First-principles data

| Formula | Symmetry | Functional | Shear modulus (Hill average) [GPa] | Young's modulus (Hill average) [GPa] | Elastic constant C11 [GPa] | Elastic constant C12 [GPa] | Elastic constant C13 [GPa] | Elastic constant C33 [GPa] |
|---|---|---|---|---|---|---|---|---|
| tetragonal SrPdSn₃ | No. 107 | PET-OMat-S (machine-learned potential) | 14.52 | 40.05 | 71.76 | 43.28 | 48.58 | 74.19 |